Relaxed structures from a DFT study of the reaction (CH3)2NNH2* → N(CH3)2* + NH2* on Mo(110) precovered with 2.7 CH2CHCH2 per nm²

They can include metastable forms and reference structures, such as a clean host or a free molecule. Learned potentials proposed many of the starting structures, and made any amorphous part.

A slab (C9H15Mo64), relaxed in rev-vdW-DF2 with the first 32 atoms held:
88
Lattice="10.9074 0 0 -3.6358 10.2836 0 0 0 25" pbc="T T F"
Mo 0 0 6
Mo 2.727 0 6
Mo 5.454 0 6
Mo 8.181 0 6
Mo -0.909 2.571 6
Mo 1.818 2.571 6
Mo 4.545 2.571 6
Mo 7.272 2.571 6
Mo -1.818 5.142 6
Mo 0.909 5.142 6
Mo 3.636 5.142 6
Mo 6.363 5.142 6
Mo -2.727 7.713 6
Mo 0 7.713 6
Mo 2.727 7.713 6
Mo 5.454 7.713 6
Mo 0.909 1.285 8.226
Mo 3.636 1.285 8.226
Mo 6.363 1.285 8.226
Mo 9.089 1.285 8.226
Mo 0 3.856 8.226
Mo 2.727 3.856 8.226
Mo 5.454 3.856 8.226
Mo 8.181 3.856 8.226
Mo -0.909 6.427 8.226
Mo 1.818 6.427 8.226
Mo 4.545 6.427 8.226
Mo 7.272 6.427 8.226
Mo -1.818 8.998 8.226
Mo 0.909 8.998 8.226
Mo 3.636 8.998 8.226
Mo 6.363 8.998 8.226
Mo -0.901 2.584 10.434
Mo 4.554 2.582 10.446
Mo -2.708 7.725 10.445
Mo 4.543 10.263 10.445
Mo 5.442 0.009 10.479
Mo 10.891 0.006 10.479
Mo 1.848 2.564 10.482
Mo 7.294 2.556 10.472
Mo 0.917 5.134 10.469
Mo 3.637 5.141 10.475
Mo 6.362 5.129 10.465
Mo 9.072 5.157 10.481
Mo 0.011 7.703 10.468
Mo 2.731 7.702 10.454
Mo 5.475 7.695 10.492
Mo -0.913 10.263 10.465
Mo 0.891 1.265 12.585
Mo 6.344 1.302 12.601
Mo 0.02 3.819 12.603
Mo 8.199 3.809 12.618
Mo 5.525 3.854 12.608
Mo -0.857 6.411 12.607
Mo 1.821 6.417 12.624
Mo 4.482 6.447 12.615
Mo 0.972 8.946 12.594
Mo 6.379 8.933 12.627
Mo -1.738 8.99 12.615
Mo 3.679 9.006 12.63
Mo 9.134 1.239 12.745
Mo 3.697 1.295 12.749
Mo 2.674 3.828 12.655
Mo 7.335 6.41 12.752
C 2.099 0.545 14.396
C 7.58 0.641 14.443
C 5.744 5.729 14.408
H 1.119 1.107 14.636
C 3.397 2.685 14.613
C 8.992 2.725 14.567
C 7.087 7.842 14.615
H 6.642 1.268 14.667
H 2.421 3.263 14.728
H 8.053 3.347 14.726
H 4.779 6.314 14.651
H 6.125 8.437 14.733
H -1.602 9.808 14.836
C 3.278 1.263 14.896
C 8.812 1.309 14.892
H 5.647 4.715 14.854
C 6.941 6.422 14.9
H 3.804 9.92 14.899
H -1.055 3.191 15.072
H 4.212 3.169 15.162
H 7.914 8.307 15.162
H 3.945 0.783 15.616
H 9.466 0.822 15.618
H 7.603 5.932 15.617
